Calculated properties

reaction Mo(CH2CHCH2)Cp(CO)2* → Mo(cyclo[CCHCHCHCH])(CH2CHCH2)(CO)2* + H* on Mo(110) precovered with 11.4 H per nm², cell cross-section 1.75 nm^2 by optB88-vdW//rev-vdW-DF2 (remark: the same calculation in rev-vdW-DF2 missed its lab check on clean surfaces' barriers) -> apparent activation energy relative to the gas-phase reactant -1.20 eV, change in transition-state energy from the clean surface, with both energies relative to the gas 2.60 eV
reaction Ru(CH2CHCHCH2)(PhEt)* → Ru(CH2CHCHCH)(PhEt)* + H* on Ru(0001) precovered with 3.8 NH per nm², 1.59 nm² cell, PhEt: ethylbenzene by RPBE//rev-vdW-DF2 -> apparent activation energy relative to the gas-phase reactant 1.73 eV, change in transition-state energy from the clean surface, with both energies relative to the gas 1.29 eV
elementary step CH₃CHCH₂* → CH₂CHCH₂* + H* on CH₃C-covered Rh(111) with 4.0 preadsorbed CH₃C per nm², cell cross-section 1.01 nm^2 by RPBE//rev-vdW-DF2 (remark: any barrier to entering the layer is left out) -> apparent activation energy relative to the gas-phase reactant 0.70 eV